At the PBEsol level, a substitutional indium impurity at the magnesium site (In_Mg) in orthorhombic MgCdZn2Se4 (Pmm2) (1 in 4) shows a substitution energy of 2.31 eV.
According to PBEsol, a substitutional tellurium impurity at the arsenic site (Te_As) in trigonal In4PAsSb2 (P3m1) (1 in 4) has a substitution energy of 0.23 eV.
At the PBEsol level, Zr substituting for Ti in Ti2CrCo (Fm-3m) (1 in 16) shows a substitution energy of 0.66 eV.
At the SevenNet-l3i5 (machine-learned potential) level, a substitutional silver impurity at the magnesium site (Ag_Mg) (site 1 of 2) in tetragonal Mg3Cd3Zn2S8 (P-4) (1 in 6) shows a substitution energy of 3.02 eV.